{"formula": "β-Si3N4(0001) with 6.0 NH2 and 6.0 NH per nm²", "case": "band of the C-C stretch of CH3 bonded to C (mixed with the Si-N stretch of NH bonded to Hf and Si; N-C stretch of CH2 bonded to C and N; the lower in wavenumber of 2 such; one mode per cell) at the reacting site before the step N-Hf(NH2)(NEtMe)2* + NH3 → N-Hf(NH2)2(NEtMe)* + HNEtMe (earlier: Hf(NEtMe)4 binds at N-H and loses NEtMe as HNEtMe, then NH3 replaces the grafted group's NEtMe with NH2, releasing HNEtMe), 1.5 nm² cell", "xc": "r2SCAN+rVV10", "remark": "such values missed their lab check in r2SCAN+rVV10", "ω_harm [cm^-1]": 884, "harmonic vibrational frequency upon H-to-D isotopic substitution [cm^-1]": 727}
{"formula": "hydroxylated α-cristobalite SiO2(101) (single silanols, 4.9 OH/nm²)", "case": "band of the rock of CH2 bonded to C and O (mixed with the bend of OH bonded to C and Hf; skeletal bend at OH bonded to C and Hf; the 3rd highest in wavenumber of 3 such; one mode per cell) at the reacting site after the step O-HfCl3* + glycol → O-HfCl2(OCH2CH2OH)* + HCl (earlier: HfCl4 binds at O-H and loses Cl as HCl), A_cell = 1.6 nm²", "xc": "rev-vdW-DF2", "remark": "such values missed their lab check in r2SCAN+rVV10; the product may have lower forms", "ω_harm [cm^-1]": 568}
{"formula": "2H-tungsten(IV) sulfide", "sg": "P6_3/mmc", "case": "Mo-H pair (Mo_W–H_i), 2H polytype, at the measured lattice, charge +1, Cs symmetry, local vibrational mode: the highest of 5", "xc": "HSE", "harmonic vibrational wavenumber [cm^-1]": 1604}
{"formula": "hydroxylated monoclinic HfO2(-111) with terminal and bridging OH densities of 2.3 and 2.3 nm⁻² respectively", "case": "band of the O-H stretch of OH bonded to two Hf (2 modes per cell) at the reacting site before the step O-H* + HfCp2Cl2 → O-Hf(C5H5)2Cl* + HCl, A_cell = 1.3 nm²", "xc": "rev-vdW-DF2", "remark": "such values missed their lab check in r2SCAN+rVV10; other bonds also changed, which the equation doesn't show", "intensity-weighted band center in the harmonic approximation [cm^-1]": 3633}